ferroelectric LiNbO3 (R3c), neutral O vacancy, O-rich by r²SCAN → unrelaxed defect formation energy 6.63 eV, variation of the total magnetic moment 0.0 Bohr magnetons
Y3RhIn5 (P-62m), neutral vacant In site (Va_In), under In-rich growth conditions, lattice site 2d (1/3, 2/3, 0.5) by r²SCAN → unrelaxed defect formation energy 1.88 eV, variation of the total magnetic moment 0.0 Bohr magnetons
CaP3 (P-1), neutral vacant P site (Va_P), P-rich chemical potentials, position 2i, (x, y, z) = (0.37, 0.68, 0.89) by r²SCAN → unrelaxed defect formation energy 1.86 eV
La6HfO12 (R-3), neutral vacant La site (Va_La), La-rich chemical potentials by r²SCAN → unrelaxed defect formation energy 14.49 eV, variation of the total magnetic moment -1.1 Bohr magnetons
Mg3CdTe4 (P-43m), neutral Cd vacancy, Cd-rich by r2SCAN+rVV10 → unrelaxed defect formation energy 3.55 eV, variation of the total magnetic moment 2 Bohr magnetons
A15 V3Pt (Pm-3n), neutral V vacancy, V-rich by r²SCAN → unrelaxed defect formation energy 2.77 eV, variation of the total magnetic moment 2 Bohr magnetons
Fe3Al13 (R3c), neutral vacant Al site (Va_Al), 18b position, fractional coordinates (0.03, 0.18, 0.33), aluminum-rich conditions by r²SCAN → unrelaxed defect formation energy 1.52 eV, variation of the total magnetic moment 0.0 Bohr magnetons
Ti4InN (Cmcm), neutral vacant In site (Va_In), In-rich chemical potentials by r²SCAN → unrelaxed defect formation energy 3.93 eV
SrCaSn2O6 (Pmn21), neutral vacant Sr site (Va_Sr), Sr-rich chemical potentials by r²SCAN → unrelaxed defect formation energy 11.03 eV, variation of the total magnetic moment 2 Bohr magnetons
ordered Cd0.25Zn0.75O (P3m1), neutral vacant Zn site (Va_Zn), Wyckoff position 1b at (1/3, 2/3, 0.26), in the Zn-rich limit by r²SCAN → unrelaxed defect formation energy 6.56 eV
1T-SiTe2 (P-3m1), neutral Te vacancy, Te-rich by r2SCAN+rVV10 → unrelaxed defect formation energy 1.21 eV
Y3ScO6 (Ia-3), neutral vacant O site (Va_O), O-rich chemical potentials by r²SCAN → unrelaxed defect formation energy 7.06 eV, variation of the total magnetic moment 0.0 Bohr magnetons
LaZn13 (Fm-3c), neutral vacant La site (Va_La), La-rich chemical potentials by r²SCAN → unrelaxed defect formation energy 3.71 eV
TbS2 (P21/c), neutral vacant S site (Va_S), in the sulfur-rich limit, 4e position at fractional coordinates 0.5, 0.66, 0.39 by r²SCAN → unrelaxed defect formation energy 1.13 eV, ΔM_tot (excluding 4f moments) 0.0 Bohr magnetons
Cu2GaAlO4 (P-3m1), neutral vacant Al site (Va_Al), Al-rich chemical potentials by r²SCAN → unrelaxed defect formation energy 11.19 eV, variation of the total magnetic moment 3 Bohr magnetons
LaB2C2 (P4/mbm), neutral vacant C site (Va_C), C-rich chemical potentials by r²SCAN → unrelaxed defect formation energy 4.18 eV
Cu2Cr3HfS8 (Pmna), neutral vacant Cu site (Va_Cu), Cu-rich chemical potentials by r²SCAN → unrelaxed defect formation energy 1.60 eV, variation of the total magnetic moment -0.9 Bohr magnetons
ordered AlAs0.5P0.5 (P-4m2), neutral vacant As site (Va_As), As-rich chemical potentials by r²SCAN → unrelaxed defect formation energy 4.75 eV, variation of the total magnetic moment 1 Bohr magnetons
Pr2Pd2In (P4/mbm), neutral vacant Pr site (Va_Pr), Pr-rich chemical potentials by r²SCAN → unrelaxed defect formation energy 3.48 eV, ΔM_tot (excluding 4f moments) 0.0 Bohr magnetons
TiCoP (Pnma), neutral vacant P site (Va_P), P-rich chemical potentials by r²SCAN → unrelaxed defect formation energy 5.41 eV, variation of the total magnetic moment 0.0 Bohr magnetons
nickelphosphide (Ni3P), neutral vacant P site (Va_P), P-rich chemical potentials by r²SCAN → unrelaxed defect formation energy 3.37 eV, variation of the total magnetic moment 0.0 Bohr magnetons
N-melilite (Y2Si3O3N4), neutral vacant Y site (Va_Y), Y-rich chemical potentials by r²SCAN → unrelaxed defect formation energy 12.60 eV, variation of the total magnetic moment 3 Bohr magnetons
Rh3Bi2Se2 (C2/m), neutral vacant Bi site (Va_Bi), Bi-rich chemical potentials, position 4i, (x, y, z) = (0.48, 0, 0.21) by r²SCAN → unrelaxed defect formation energy 2.00 eV, variation of the total magnetic moment 0.0 Bohr magnetons
Sc5AsS4 (Immm), neutral vacant As site (Va_As), As-rich chemical potentials by r²SCAN → unrelaxed defect formation energy 3.48 eV, variation of the total magnetic moment 0.0 Bohr magnetons
HoCuSb2 (P4/nmm), neutral vacant Ho site (Va_Ho), Ho-rich chemical potentials by r²SCAN → unrelaxed defect formation energy 3.83 eV, ΔM_tot (excluding 4f moments) 0.0 Bohr magnetons
K3Dy2YTe6 (C2/m), neutral K vacancy, site 4g at 0 0.33 0, K-rich by r2SCAN+rVV10 → unrelaxed defect formation energy 3.17 eV
In2TeS2 (I41md), neutral vacant Te site (Va_Te), Te-rich chemical potentials by r2SCAN+rVV10 → unrelaxed defect formation energy 2.38 eV, variation of the total magnetic moment 0.0 Bohr magnetons
Fe3Co4Al (P4/mmm), neutral Co vacancy, Co-rich by r²SCAN → unrelaxed defect formation energy 2.20 eV, variation of the total magnetic moment -2.8 Bohr magnetons
TiOsSi (Ima2), neutral vacant Os site (Va_Os), 4a position, fractional coordinates 0, 0, 0.33, osmium-rich environment by r²SCAN (remark: Another defect let the crystal relax to a form that is 3 meV per atom lower, so the crystal may be unstable, though in a metal so small a gain may come from the sampling of k-points) → unrelaxed defect formation energy 2.08 eV, variation of the total magnetic moment 0.0 Bohr magnetons
CaCTeO5 (Pbca), neutral O vacancy, site 8c at 0.16 0.5 0.42, O-rich by r²SCAN → unrelaxed defect formation energy 3.43 eV, variation of the total magnetic moment 0.0 Bohr magnetons
AgAu9In2 (P4/mmm), neutral In vacancy, In-rich by r²SCAN → unrelaxed defect formation energy 0.93 eV, variation of the total magnetic moment 0.0 Bohr magnetons
huntite (CaMg3(CO3)4), neutral vacant Mg site (Va_Mg), Mg-rich chemical potentials by r²SCAN → unrelaxed defect formation energy 10.45 eV, variation of the total magnetic moment 2 Bohr magnetons